Formula; Method; Remark; ΔE of dissociation at 0 K [eV]
gas-phase dissociation FeCpEt(CO)⁻ (rearranged) → FeEt(CO) + Cp⁻; ωB97M-V//ωB97X-D3(BJ); "not checked against measurements; the double hybrid and the other functionals disagree"; 2.32
gas-phase dissociation InH(OiPr)⁻ → InH⁻ + OiPr; ωB97M-V//ωB97X-D3(BJ); not checked against measurements; 3.49